First-principles data

polar Pca2₁ HfO₂ containing Gd on 12.5% of cation sites together with compensating O-site vacancies on 3.12% of O sites, (001) layer biaxially strained by 0%, one Hf₂₈Gd₄O₆₂ quasirandom cell, no configurational averaging by r2SCAN+rVV10 (remark: not checked against measurements) → εr^S (static, mean) 21.9, low-frequency dielectric constant along the growth direction at constant strain 24.2, ε∞ (mean) 4.62, εaa(0) at fixed strain, a being the long axis 19.3, static relative permittivity εr along the b axis at constant strain 22.2, static relative permittivity εr along the polar c-axis at constant strain 24.2
tetragonal (P42/nmc) Hf0.5Zr0.5O2 with Ga on 6.25% of the cation sites and compensating vacancies on 1.56% of the O sites, clamped to the polar phase's (001) plane at -3% biaxial strain, in its own lowest orientation, one quasi-random Hf15Zr15Ga2O63 cell by DFT (r2SCAN) (remark: the same calculation in r2SCAN+rVV10 missed its lab check; the tetragonal cell is distorted, and is tetragonal only on average) → εr^S (static, mean) 32.3, static εzz at fixed strain (z along both the film normal and the fourfold axis) 17.9, minimum principal value of the static relative permittivity tensor at fixed strain 17.9, middle eigenvalue of the static dielectric tensor at fixed strain 35.6, largest principal static dielectric constant at fixed strain 43.3
tetragonal P42/nmc phase of HfO₂ with Gd (6.25% of cation sites) and Sc (6.25% of cation sites), charge-balanced by vacancies on 3.12% of the O sublattice, zero pressure, one Hf₂₈Gd₂Sc₂O₆₂ SQS by DFT (LDA) (remark: the same calculation in r2SCAN+rVV10 missed its lab check; the tetragonal cell is distorted, and is tetragonal only on average) → εr^S (static, mean) 25.2, minimum principal value of the static relative permittivity tensor at fixed strain 22.4, middle eigenvalue of the static dielectric tensor at fixed strain 25.2, largest principal static dielectric constant at fixed strain 28.0
ZrO₂:Ce (6.25 cat%) in the monoclinic P21/c phase, in-plane cell vectors of the polar phase's (001) plane scaled by 0% biaxial strain, own orientation of lowest energy, one special quasi-random Zr₃₀Ce₂O₆₄ cell by DFT (LDA) (remark: not checked against measurements) → εr^S (static, mean) 20.3, static permittivity normal to the film at fixed strain, with its long axis along the film's normal and its twofold axis in the film's plane 16.9, ε∞ (mean) 5.46, minimum principal value of the static relative permittivity tensor at fixed strain 16.7, middle eigenvalue of the static dielectric tensor at fixed strain 21.3, largest principal static dielectric constant at fixed strain 22.7